| formula | space group | method | remark | highest optical phonon frequency at Γ [1/cm] |
|---|---|---|---|---|
| α-Ti | P6₃/mmc, #194 | SevenNet-l3i5 (machine-learned potential) | without LO-TO splitting | 111 |
| Ca₂InSb | Amm2, #38 | LDA | without LO-TO splitting | 181 |